YPt6Sn in P4/mmm; r2SCAN; colour CIELAB (L*): 80; colour CIELAB (a*): 3; colour CIELAB (b*): -5; colour CIELAB (C*): 5
Hg2RhF8 in P-1; r2SCAN; other spins edge below the valence band top: 0.28 eV; other spins edge above the conduction band bottom: 1.35 eV